First-principles data

GdPdSn (Pnma, No. 62) was studied in r2SCAN, where its average QTAIM charge of Gd equals 1.57 e, its average QTAIM charge of Pd equals -1.16 e and its average QTAIM charge of Sn equals -0.40 e. Sr4PtI4 (C2/m, No. 12) was studied in r2SCAN+rVV10, where its average QTAIM charge of Sr equals 1.42 e, its average QTAIM charge of Pt equals -2.34 e and its average QTAIM charge of I equals -0.83 e. Within r2SCAN, LuGa2 (Imma, No. 74) is found to have an average QTAIM charge of Lu of 1.47 e and an average QTAIM charge of Ga of -0.73 e. Cs2Al(NO3)5 (P3121, No. 152) was studied in r2SCAN, where its average QTAIM charge of Cs equals 0.95 e, its average QTAIM charge of Al equals 2.60 e, its average QTAIM charge of N equals 0.91 e and its average QTAIM charge of O equals -0.60 e. Within r2SCAN, KGaCr2O8 (C2/m, No. 12) is found to have an average QTAIM charge of K of 0.91 e, an average QTAIM charge of Ga of 2.10 e, an average QTAIM charge of Cr of 2.22 e and an average QTAIM charge of O of -0.93 e. Within r2SCAN, Y9In3N2 (P-3m1, No. 164) is found to have an average QTAIM charge of Y of 1.34 e, an average QTAIM charge of In of -2.40 e and an average QTAIM charge of N of -2.11 e. Within r2SCAN, Y2FeSn2 (C2/m, No. 12) is found to have an average QTAIM charge of Y of 1.56 e, an average QTAIM charge of Fe of -0.38 e and an average QTAIM charge of Sn of -1.37 e. Mn4CrTe8 (C2/m, No. 12) was studied in r2SCAN+rVV10, where its average QTAIM charge of Mn equals 0.92 e, its average QTAIM charge of Cr equals 0.94 e and its average QTAIM charge of Te equals -0.58 e.